Calculated properties

crystal, system, theory, remark, rise in G at 25 °C evaluated between the same two points as the ωB97M-V barrier [kJ mol⁻¹]
cleavage of the SiHF-Si backbond by F⁻ in water on an edge of the H-capped Si10 cage model of Si(100), "with 3 extra explicit water molecules and 1 M etchant, via an associative route", B3LYP-D4/C-PCM, "this method missed its lab check; B3LYP-D4 and ωB97M-V disagree, so the saddle may be misplaced", 76.9